Computed values

Q: What does DFT (r2SCAN) give for LaNpN3 (lanthanum neptunium nitride) in Imma, #74?
A: The maximum on-site magnetic moment is 1.21 μ_B, the volume magnetization μ0M is 0.00 T and the energy change from FM to the most stable non-FM ordering is -41 meV per magnetic atom.

Task: estimate the hybrid DFT (HSE06) result for LiLuO2 (lithium lutetium oxide) in R-3m, #166.
Answer: enthalpy of formation -2.94 eV per atom

Q: What does r2SCAN+U give for La2NiO4 in I4/mmm?
A: The magnetic moment per atom is 0.00 μ_B/atom.

Task: estimate the r2SCAN+rVV10 result for LuAuSe2 in R-3m.
Answer: enthalpy of formation -1.21 eV per atom

Task: estimate the hybrid DFT (HSE06) result for SrCaMgP2 (strontium calcium magnesium phosphide) in Cmc2_1, #36.
Answer: enthalpy of formation -1.14 eV per atom

Q: What does DFT (r2SCAN) give for Mg2CdF6 (magnesium cadmium fluoride) in P-31m, #162?
A: The atomic volume is 12.2 A^3/atom.

Q: What does optB86b-vdW give for Rh4GeTe7 in R3?
A: The volumetric mass density is 8.63 g cm⁻³ and the total density of states (TDOS) at EF is 0.57 per eV per atom.

Task: estimate the DFT (r2SCAN) result for CaLa2Pt3Bi4 intermetallic in I-42d, #122.
Answer: enthalpy of formation -0.92 eV per atom

Q: What does DFT (r2SCAN) give for Sr3Cu2O7 (strontium copper oxide) in I4/mmm, #139?
A: The volumetric mass density is 5.68 g cm⁻³, the cohesive energy is 4.57 eV per atom and the total density of states (TDOS) at EF is 0.37 per eV per atom.

Q: What does DFT (r2SCAN) give for Cs2KZn3As3 (cesium potassium zinc arsenide) in P6_3/mcm, #193?
A: The magnetic moment per atom is 0.00 μ_B/atom.

Q: What does HSEsol give for matlockite-type SrBrF in P4/nmm, #129?
A: The computed smallest direct band-gap energy Eg,dir is 6.31 eV, the volumetric mass density is 4.88 g cm⁻³ and the E_compound − E_competing phases is -51 meV per atom.

Task: estimate the r2SCAN0 result for NaPF6 in Ia-3, #206.
Answer: enthalpy of formation -3.05 eV per atom

Q: What does DFT (r2SCAN) give for TlSbSe2 in R3m?
A: The magnetic moment per atom is 0.00 μ_B/atom.

Task: estimate the hybrid DFT (HSE06) result for NaSrBi intermetallic in P-62m, #189.
Answer: computed smallest direct band-gap energy Eg,dir 0.79 eV

Task: estimate the r2SCAN+rVV10 result for Mn2SnO6 (manganese tin oxide) in P4_2/mnm, #136.
Answer: atomic volume 10.1 A^3/atom

Q: What does r2SCAN, harmonic give for double perovskite OsBa2LiO6?
A: The minimum optical phonon frequency at q = 0 (r2SCAN, imaginary given as negative) is 115 cm-1, the r2SCAN maximum zone-center phonon frequency without the nonanalytic correction is 771 cm-1, the DFT (r2SCAN) frequency of the lowest-lying period-doubling lattice mode (imaginary taken as negative) is 62 cm-1, the r²SCAN minimum phonon frequency (negative if imaginary, otherwise set to 0) is 0 cm-1, the highest phonon frequency calculated with r2SCAN is 771 cm-1 and the ⟨ωph⟩ (r2SCAN) is 300 cm-1.